First-principles data

[r2SCAN+rVV10] osmium bromide OsBr4 (Pbca), (001)-oriented surface, terminated by 2 Br, with Os beneath: vertical relaxation of surface bromine (negative towards the centre of the slab) = 0.01 angstrom
[r2SCAN+U+rVV10] cobalt gold fluoride CoAuF6 (P-1), (-212)-oriented surface, terminated by half a layer of F, with half a layer of F and F beneath: vertical relaxation of surface fluorine (negative towards the centre of the slab) = 0.09 angstrom